Calculated properties

Within DFT (r2SCAN), Ti5Si4 [P4_12_12] is found to have an elastic constant (C11) of 292 GPa, an elastic constant (C12) of 87.2 GPa, an elastic constant (C13) of 74.5 GPa, an elastic constant (C33) of 301 GPa, an elastic constant (C44) of 90.6 GPa and an elastic constant (C66) of 115 GPa. Within DFT (r2SCAN), LaZn2GeN [Cmcm] (remark: metallic, and in good metals electrons carry most of the heat) is found to have a bulk over shear modulus of 2.09, a longitudinal sound speed of 4.86 km/s, a transverse sound speed of 2.63 km/s, a mean sound speed of 2.93 km/s, a Debye temperature of 341 K and a minimum lattice thermal conductivity of 0.86 W/(m K). Within DFT (r2SCAN), Pd2CuIn3 [P4/mmm] is found to have an interband ε2 (0.5 eV) of 83, an interband ε2 (0.75 eV) of 55, an interband ε2 (1 eV) of 28, an interband ε2 (1.25 eV) of 19, an interband ε2 (1.5 eV) of 15 and an interband ε2 (2 eV) of 15. Within DFT (r2SCAN), Mg2Pd2Ga3 [C2/m] is found to have an interband ε2 (3 eV) of 11 and an interband ε2 (5 eV) of 5.5. ScRhZn2 [I4/mmm] was studied in DFT (r2SCAN), where its permittivity at 633 nm (ε1) equals 14 and its permittivity at 633 nm (ε2) equals 16. Within DFT (r2SCAN), Ba4Ag3Al [Pmm2] is found to have a unscreened plasma energy of free electrons of 2.57 eV, a least unscreened plasma energy over polarisations of 1.36 eV, a lowest plasmon of 7.98 eV, a plasmonic quality −ε1/ε2 at 633 nm of 0.69, a sunlight absorbed by an opaque piece of 43 % and a daylight through a 10 nm film of 49 %. Sr3Ru2O7 [I4/mmm] was studied in DFT (r2SCAN) (remark: metallic, and in good metals electrons carry most of the heat), where its bulk over shear modulus equals 1.93, its longitudinal sound speed equals 6.58 km/s, its transverse sound speed equals 3.64 km/s, its mean sound speed equals 4.06 km/s, its Debye temperature equals 512 K and its minimum lattice thermal conductivity equals 1.4 W/(m K). Within r2SCAN+rVV10, Ba2Pt4SnBi3 [P-4m2] is found to have a states at Fermi level with spin-orbit coupling of 0.57 per eV per atom.